At the r2SCAN+D4 level, chalcostibite CuSbS2 (#62) (remark: the highest polar mode's) shows a long-wavelength transverse optical (TO) phonon frequency of 347 1/cm.

At the BLYP level, α-Na3PS4 (remark: the highest polar mode's) shows a long-wavelength transverse optical (TO) phonon frequency of 512 1/cm.

At the LAK level, rock-salt MnO shows a long-wavelength transverse optical (TO) phonon frequency of 232 1/cm. In experiments on it, the zone-centre TO phonon is 262 cm⁻¹ (rocksalt, 298 K, IR reflectance).

According to RPBE, CuCrO2 (R-3m) (remark: the highest polar mode's) has a long-wavelength transverse optical (TO) phonon frequency of 620 1/cm.

According to BLYP, Bi2Mo2O9 (#14) (remark: the highest polar mode's) has a long-wavelength transverse optical (TO) phonon frequency of 888 1/cm.

At the DFT-PBE level, rock-salt CaSe shows a long-wavelength transverse optical (TO) phonon frequency of 169 1/cm. In the lab, it shows a zone-centre TO phonon of 168 cm⁻¹.

At the HSE06+D3 level, ZnAl2O4 spinel (#227) (remark: the highest polar mode's) shows a long-wavelength transverse optical (TO) phonon frequency of 680 1/cm.

According to PBE0, Ca(OH)2 (P-3m1) (remark: the highest polar mode's) has a long-wavelength transverse optical (TO) phonon frequency of 3874 1/cm.